Sr₄GeTeBr₂ [P2/m] by r²SCAN + spin-orbit coupling -> valence spin splitting 0.00 meV, valence spin splitting coefficient α 0.00 eV Å, conduction spin splitting 0.00 meV, conduction spin splitting coefficient α 0.00 eV Å
potassium palladium fluoride (K₂PdF₆) [P-3m1] by r²SCAN + spin-orbit coupling -> valence spin splitting 0.00 meV, valence spin splitting coefficient α 0.00 eV Å, conduction spin splitting 0.00 meV, conduction spin splitting coefficient α 0.00 eV Å
Sr4Ti5Si4O22 [C2/m] by r²SCAN + spin-orbit coupling -> valence spin splitting 0.00 meV, valence spin splitting coefficient α 0.00 eV Å, conduction spin splitting 0.00 meV, conduction spin splitting coefficient α 0.00 eV Å
C5H4BaN2O5 [P-1] by r²SCAN + spin-orbit coupling -> valence spin splitting 0.00 meV, valence spin splitting coefficient α 0.00 eV Å, conduction spin splitting 0.00 meV, conduction spin splitting coefficient α 0.00 eV Å
potassium magnesium chloride (K₂Mg₃Cl₈) [C2/m] by r²SCAN + spin-orbit coupling -> valence spin splitting 0.00 meV, valence spin splitting coefficient α 0.00 eV Å, conduction spin splitting 0.00 meV, conduction spin splitting coefficient α 0.00 eV Å
sodium radium bismuth oxide (NaRa₄Bi₃O₁₂) [Im-3m] by r²SCAN + spin-orbit coupling -> valence spin splitting 0.00 meV, valence spin splitting coefficient α 0.00 eV Å, conduction spin splitting 0.00 meV, conduction spin splitting coefficient α 0.00 eV Å
Al2(CN2)3 [R-3c] by r²SCAN + spin-orbit coupling -> valence spin splitting 0.00 meV, valence spin splitting coefficient α 0.00 eV Å, conduction spin splitting 0.00 meV, conduction spin splitting coefficient α 0.00 eV Å
rubidium thallium magnesium bromide (RbTlMgBr₆) [P312] by r²SCAN + spin-orbit coupling -> valence spin splitting 24 meV, valence spin splitting coefficient α 0.10 eV Å, conduction spin splitting 0.00 meV, conduction spin splitting coefficient α 0.06 eV Å
C₂₆H₃₄I₂N₆Ni [P-1] by r²SCAN + spin-orbit coupling -> valence spin splitting 0.00 meV, valence spin splitting coefficient α 0.00 eV Å, conduction spin splitting 0.00 meV, conduction spin splitting coefficient α 0.00 eV Å
TiLaSbO₆ [Pna2₁] by r²SCAN + spin-orbit coupling -> valence spin splitting 0.00 meV, conduction spin splitting 8 meV
orthorhombic BiSbSe₃ [Pnma] by r²SCAN + spin-orbit coupling -> valence spin splitting 0.00 meV, valence spin splitting coefficient α 0.00 eV Å, conduction spin splitting 0.00 meV, conduction spin splitting coefficient α 0.00 eV Å
cesium lead cadmium sulfide (Cs₂PbCd₂S₄) [C2/m] by r²SCAN + spin-orbit coupling -> valence spin splitting 0.00 meV, valence spin splitting coefficient α 0.00 eV Å, conduction spin splitting 0.00 meV, conduction spin splitting coefficient α 0.00 eV Å
cesium magnesium tin sulfide (Cs₂MgSnS₄) [I-4] by r²SCAN + spin-orbit coupling -> valence spin splitting 15 meV, conduction spin splitting 0.00 meV
AlH3 [Fd-3m] by r²SCAN + spin-orbit coupling -> valence spin splitting 0.00 meV, valence spin splitting coefficient α 0.00 eV Å, conduction spin splitting 0.00 meV, conduction spin splitting coefficient α 0.00 eV Å
rubidium lanthanum indium bromide (RbLaIn₂Br₆) [R3] by r²SCAN + spin-orbit coupling -> valence spin splitting 15 meV, valence spin splitting coefficient α 0.10 eV Å, conduction spin splitting 25 meV
Cs₅H₃I₂ [C2/m] by r²SCAN + spin-orbit coupling -> valence spin splitting 0.00 meV, valence spin splitting coefficient α 0.00 eV Å, conduction spin splitting 0.00 meV, conduction spin splitting coefficient α 0.00 eV Å
BaLi₂AsH [Cmcm] by r²SCAN + spin-orbit coupling -> valence spin splitting 0.00 meV, valence spin splitting coefficient α 0.00 eV Å, conduction spin splitting 0.00 meV, conduction spin splitting coefficient α 0.00 eV Å
C₈H₈BrNO [P-1] by r²SCAN + spin-orbit coupling -> valence spin splitting 0.00 meV, valence spin splitting coefficient α 0.00 eV Å, conduction spin splitting 0.00 meV, conduction spin splitting coefficient α 0.00 eV Å
Ag2AlBS4 [I-4] by r²SCAN + spin-orbit coupling -> valence spin splitting 20 meV, conduction spin splitting 0.00 meV
HfSrSiO₅ [C2/c] by r²SCAN + spin-orbit coupling -> valence spin splitting 0.00 meV, valence spin splitting coefficient α 0.00 eV Å, conduction spin splitting 0.00 meV, conduction spin splitting coefficient α 0.00 eV Å
calcium antimonide (Ca₃Sb₂) [P-3m1] by r²SCAN + spin-orbit coupling -> valence spin splitting 0.00 meV, valence spin splitting coefficient α 0.00 eV Å, conduction spin splitting 0.00 meV, conduction spin splitting coefficient α 0.00 eV Å
rubidium zinc tin telluride (Rb₂Zn₂SnTe₄) [C2/m] by r²SCAN + spin-orbit coupling -> valence spin splitting 0.00 meV, valence spin splitting coefficient α 0.00 eV Å, conduction spin splitting 0.00 meV, conduction spin splitting coefficient α 0.00 eV Å
cesium bismuth oxide (Cs₃BiO₃) [P2₁3] by r²SCAN + spin-orbit coupling -> valence spin splitting 0.00 meV, conduction spin splitting 0.00 meV
SrLaAl3O7 [Cmm2] by r²SCAN + spin-orbit coupling -> valence spin splitting 0.00 meV, conduction spin splitting 0.00 meV
Sr6P3N [R-3] by r²SCAN + spin-orbit coupling -> valence spin splitting 0.00 meV, valence spin splitting coefficient α 0.00 eV Å, conduction spin splitting 0.00 meV, conduction spin splitting coefficient α 0.00 eV Å
CaNb2O6 [Pbcn] by r²SCAN + spin-orbit coupling -> valence spin splitting 0.00 meV, valence spin splitting coefficient α 0.00 eV Å, conduction spin splitting 0.00 meV, conduction spin splitting coefficient α 0.00 eV Å
lithium radium arsenide (Li₄Ra₃As₄) [Immm] by r²SCAN + spin-orbit coupling -> valence spin splitting 0.00 meV, valence spin splitting coefficient α 0.00 eV Å, conduction spin splitting 0.00 meV, conduction spin splitting coefficient α 0.00 eV Å
NaLiTlF5 [C2/c] by r²SCAN + spin-orbit coupling -> valence spin splitting 0.00 meV, valence spin splitting coefficient α 0.00 eV Å, conduction spin splitting 0.00 meV, conduction spin splitting coefficient α 0.00 eV Å
C₃H₃O₃N₂Br [P2₁/m] by r²SCAN + spin-orbit coupling -> valence spin splitting 0.00 meV, valence spin splitting coefficient α 0.00 eV Å, conduction spin splitting 0.00 meV, conduction spin splitting coefficient α 0.00 eV Å
TlScC₂O₆ [C2/c] by r²SCAN + spin-orbit coupling -> valence spin splitting 0.00 meV, valence spin splitting coefficient α 0.00 eV Å, conduction spin splitting 0.00 meV, conduction spin splitting coefficient α 0.00 eV Å
InLi₂AsS₄ [Imma] by r²SCAN + spin-orbit coupling -> valence spin splitting 0.00 meV, valence spin splitting coefficient α 0.00 eV Å, conduction spin splitting 0.00 meV, conduction spin splitting coefficient α 0.00 eV Å
magnesium indium bromide (MgInBr₃) [Pnma] by r²SCAN + spin-orbit coupling -> valence spin splitting 0.00 meV, valence spin splitting coefficient α 0.00 eV Å, conduction spin splitting 0.00 meV, conduction spin splitting coefficient α 0.00 eV Å